Crystal & Symmetry & Case & Method & Result \\
\hline
Sr$_2$TiPbO$_6$ & Fm$\bar{3}$m, cubic & - & PBE & lowest optical phonon at the zone centre (negative if imaginary) -169.5 cm⁻¹; mean electronic relative permittivity 5.700 \\
rock-salt caesium fluoride & Fm$\bar{3}$m, cubic & +2% (001) biaxial strain & MACE-MPA-0 (machine-learned potential) & lowest optical phonon at the zone centre (negative if imaginary) 81.66 cm⁻¹ \\
InBAs$_2$ & P$\bar{4}$m2, tetragonal & +4.5% (001) biaxial strain & r²SCAN & lowest optical phonon at the zone centre (negative if imaginary) 89.13 cm⁻¹ \\
KZnLaH$_6$ & P3m1, trigonal & - & MACE-MPA-0 (machine-learned potential) & lowest optical phonon at the zone centre (negative if imaginary) 113.2 cm⁻¹ \\
tellurium-I & - & -2.4% (0001) biaxial strain & r²SCAN+D3(BJ) & lowest optical phonon at the zone centre (negative if imaginary) 88.14 cm⁻¹ \\
CdZnTe$_2$ & R3m, rhombohedral & -0.75% (0001) biaxial strain & PBEsol & lowest optical phonon at the zone centre (negative if imaginary) 28.83 cm⁻¹ \\
Sr$_2$TiSnO$_6$ & I4/m, tetragonal & - & PBEsol & lowest optical phonon at the zone centre (negative if imaginary) -40.84 cm⁻¹; mean electronic relative permittivity 4.984; long-wavelength refractive index (mean over directions) 2.232; birefringence (extraordinary less ordinary index) 0.018 \\
Al$_4$PAs$_2$Sb & Amm2, orthorhombic & - & PET-OMat-S (machine-learned potential) & lowest optical phonon at the zone centre (negative if imaginary) 49.05 cm⁻¹ \\
In$_3$Ga$_2$AlSb$_6$ & C2, monoclinic & - & PBEsol & lowest optical phonon at the zone centre (negative if imaginary) 42.95 cm⁻¹ \\
BiInSe3 & - & sheet, +1.5% biaxial strain in its plane & PBEsol & lowest optical phonon at the zone centre (negative if imaginary) 31.25 cm⁻¹ \\
SiO2 & R32 & - & PBE & lowest optical phonon at the zone centre (negative if imaginary) 54.37 cm⁻¹ \\
Pb$_3$Ta$_2$O$_8$ & C2, monoclinic & - & PET-OMAD-S (machine-learned potential) & lowest optical phonon at the zone centre (negative if imaginary) 29.09 cm⁻¹ \\
InAlAsSb & Pmm2 & -0.75% biaxial strain in the (100) plane & SevenNet-0+D3(BJ) (machine-learned potential) & lowest optical phonon at the zone centre (negative if imaginary) 64.70 cm⁻¹ \\
MgSc2C2 & P-6m2 & -1% biaxial strain in the (0001) plane & PBE & lowest optical phonon at the zone centre (negative if imaginary) 103.3 cm⁻¹ \\
HfZrTi$_2$N$_4$ & Cm, monoclinic & - & PET-MAD-S 1.6 (machine-learned potential) & lowest optical phonon at the zone centre (negative if imaginary) 141.2 cm⁻¹ \\
rock-salt germanium carbide & Fm$\bar{3}$m, cubic & +3% (001) biaxial strain & PBEsol & lowest optical phonon at the zone centre (negative if imaginary) -187.2 cm⁻¹ \\
Ca3In & Fm-3m & +1.5% biaxial strain in the (111) plane & PBEsol & lowest optical phonon at the zone centre (negative if imaginary) 76.11 cm⁻¹ \\
Pb$_2$HgSe$_3$ & Immm, orthorhombic & - & PET-OMat-S (machine-learned potential) & lowest optical phonon at the zone centre (negative if imaginary) -37.49 cm⁻¹ \\
MgCdPI & P3m1 & -0.5% biaxial strain in the (0001) plane & PET-OMAD-S+D3(BJ) (machine-learned potential) & lowest optical phonon at the zone centre (negative if imaginary) 29.20 cm⁻¹ \\
W$_2$MoSi$_6$ & C222, orthorhombic & ε$_{biax}$ = -3.6% in the (010) plane, all other strains zero & PET-OMat-S (machine-learned potential) & lowest optical phonon at the zone centre (negative if imaginary) 158.9 cm⁻¹ \\
BiSbTe$_3$ & R3m, rhombohedral & - & PBE+D3(BJ) & lowest optical phonon at the zone centre (negative if imaginary) 46.54 cm⁻¹ \\
PbTiO2Se & Pmm2 & - & SevenNet-0 (machine-learned potential) & lowest optical phonon at the zone centre (negative if imaginary) -86.16 cm⁻¹ \\
SnSi$_3$C$_4$ & P$\bar{4}$3m, cubic & [111] axis strained by +1%, remaining dimensions unchanged & PBEsol & lowest optical phonon at the zone centre (negative if imaginary) 216.9 cm⁻¹ \\
Ge$_3$SiO$_8$ & Cmmm, orthorhombic & - & PBEsol & lowest optical phonon at the zone centre (negative if imaginary) 167.6 cm⁻¹; mean electronic relative permittivity 4.132; long-wavelength refractive index (mean over directions) 2.033 \\